| Compound | Space group | Theory | Remark | ΔE_mix vs. Pmm2 In2Ga2PAs3 and Pmm2 In2Ga2PSb3 [meV/atom] |
|---|---|---|---|---|
| ordered In0.5Ga0.5P0.25Sb0.375As0.375 | C2 | LAK | doubtful: it includes the strain energy of another functional's geometry | 15.32 |